Simulation summary

Crystal; Symmetry; Method; Formation energy [eV/atom]
Sc2YAlO6; R3; MACE-MPA-0+D3(BJ) (machine-learned potential); -3.56
ordered Si0.25Ge1.75Mo; Pm, no. 6; DFT (r2SCAN); -0.18